crystal  space group  system  theory  remark  electron affinity χ [eV]  experiment
aluminium arsenide (AlAs)  -  (110)-oriented surface, 12.2 Å thick film  DFT-LDA  -  4.60  AlAs (F-43m): electron affinity 3.5 eV (300 K)
monoclinic Bi₃Tl₂Pt₄I₃  Cm, #8  2D sheet, layer count 2  DFT (PBE)  doubtful  3.84  -
monoclinic Be₃MgO₄(010) surface  Cm, #8  7.1 Å thick film  r2SCAN meta-GGA  -  1.50  -
monoclinic BiSbS₃  Cm, #8  2D sheet, layer count 2  PBE+D4  doubtful  5.28  -
skippenite (Bi₂Se₂Te)  R3̄m, #166  2D sheet, layer count 2  DFT-LDA  -  5.10  -
rutile titania(110) surface  P4₂/mnm, #136  6.5 Å thick film  DFT-LDA  -  5.51  TiO2 (rutile, P42/mnm): electron affinity 3.9 eV (approximate)
monoclinic GaIn₅Te₂Se₄  Cm, #8  2D sheet, 1L nanosheet  HSE06@PBE  doubtful  4.23  -
trigonal Sn₃ZrSe₈  P3̄m1, #164  2D sheet, layer count 2  HSEsol  -  5.77  -
trirutile-type magnesium ditantalate(001) surface  -  13.8 Å thick film  DFT (PBEsol)  -  4.82  -
cotunnite-type zirconium oxide(001) surface  Pnma, #62  9.7 Å thick film  PBE0@PBE  -  2.94  ZrO2 (phase not stated): electron affinity 2.4 eV
GeSi3  P21/m  (010) surface, 7.8 Å film, hydrogen-capped  TPSS  -  3.15  -
monoclinic NbS₂Cl₂  C2/m, #12  2D sheet, layer count 2  r2SCAN meta-GGA  -  4.04  -
orthorhombic Zn₂CdMgO₄(110) surface  Amm2, #38  7.7 Å thick film  HSEsol  -  4.29  -
Na2S  -  (111) film, about 11 Å thick, with Li for the outermost Na  PBE+D3(BJ)  -  2.36  -
rhombohedral bismuth(III) telluride (Bi₂Te₃)  R3̄m, #166  2D sheet, layer count 3  PBE+D3(BJ)  -  4.46  Bi2Te3 (R-3m): electron affinity 5.2 eV
rhombohedral GeSiC₂(112̄0) surface  R3m, #160  4.7 Å film with H-terminated surfaces  DFT (PBEsol)  -  2.28  -